formula, system, theory, remark, result
gas-phase reaction In(NiPr2)3 → In(NHiPr)(NiPr2)2 + propene, -, transition-state theory on r²SCAN-D4//PBE0-D3(BJ), not checked against measurements, log10 of the high-pressure-limit unimolecular rate constant k∞ in s⁻¹ at 200 °C -12.4; log10 of the high-pressure-limit unimolecular rate constant k∞ in s⁻¹ at 300 °C -7.9; log10 of the high-pressure-limit unimolecular rate constant k∞ in s⁻¹ at 400 °C -4.7
Ru(0001) surface covered by disordered RuO2 with 3.8 OH/nm² (Ru native-oxide model), "full inhibitor layer of bis(dimethylamino)dimethylsilane (bound by SiMe2(NMe2)2 + H* → SiC4H12N* + C2H7N), 1.57 nm² supercell, coverage of 1.9 molecules/nm²", r²SCAN+rVV10, its electronic state is in doubt; one patch of a glass that a learned potential made, "mean d_Si-O at the adsorbate-surface interface 1.67 angstrom; mean d_N-Ru at the adsorbate-surface interface 2.15 angstrom; mean Q_Bader of a molecule's largest adsorbed fragment 0.99 e; change in cell dipole moment relative to the uninhibited surface, positive with the positive end outward 0.93 e Å"